At the LDA level, Cd3ZnS4 [P-43m] shows a computed band gap of 1.37 eV.
At the MACE-MPA-0+D3(BJ) (machine-learned potential) level, HfZrBr6Cl2 [P1] shows a bulk modulus of 12 GPa.
At the rVV10 level, a free-standing 2D crystal of MnCrAl2O4Cl4 [Fmm2] (1L nanosheet) shows a cleavage energy of 0.29 J/m2.
According to GGA-PBE, a neutral Ni-on-Si antisite defect (Ni_Si) in VNiSi [F-43m] (24 atoms per supercell) has a net spin moment of the cell of 3.15 μB and a largest spin moment on one atom of 1.044 μB.
At the r²SCAN level, TaNb2P3 [Cm] shows a computed gap between filled and empty levels of 0.032 eV.
According to GGA-PBE, the (001) surface of NiAl [P213] (11.6 Å film) has a surface energy of 1.77 J/m2.
According to RPBE, a neutral S-on-Hg antisite defect (S_Hg) in HgZnS2 [R3m] (28 atoms per supercell) has a net spin moment of the cell of 2 μB and a largest spin moment on one atom of 0.920 μB.
According to LDA, the AlCu (11-20) surface [P-6m2] (9.7 Å thick layer) has a work function of 4.28 eV.
At the revPBE level, a free-standing 2D crystal of Hf3Se5S shows an electron affinity of 4.81 eV.
According to rev-vdW-DF2, Fe at the Ti position (Fe_Ti) in TiPtS2Se2 [P-3m1] (sublattice concentration 1/4) has a lattice constant a of 3.579 Å, a lattice constant c of 10.67 Å, a mean distance from the doped site to its 6 nearest neighbours of 2.371 Å and a change in volume per atom of -2.903 %.
At the GGA-PBEsol level, the (11-20) surface of Ti2CN [R-3m] (7.5 Å film) shows a work function of 3.36 eV.
According to r²SCAN, lutetium nickel borocarbide [I4/mmm] has a volume of 10.4 Å³/atom.